Simulation summary

[r2SCAN] zirconium titanium nitride ZrTi₂N [C2/m]: density = 5.51 g/cm³, energy above competing phases = 74 meV/atom, cohesive energy = 5.99 eV/atom, states at Fermi level = 0.66 per eV per atom
[r2SCAN+rVV10] thulium aluminum telluride Tm₂AlTe [Cmcm]: density = 7.96 g/cm³, energy above competing phases = -24 meV/atom, states at Fermi level = 0.58 per eV per atom
[rev-vdW-DF2] Pd3Te2 [Cmcm]: density = 9.63 g/cm³, energy above competing phases = 33 meV/atom, states at Fermi level = 0.57 per eV per atom [expt.: density = 9.87 g/cm³ (Rh3Te2 type, X-ray density, X-ray diffraction)]
[r2SCAN] lithium copper manganese oxide Li₄Cu₃Mn₅O₁₆ [Cm]: density = 4.77 g/cm³, cohesive energy = 4.59 eV/atom, states at Fermi level = 0.166 per eV per atom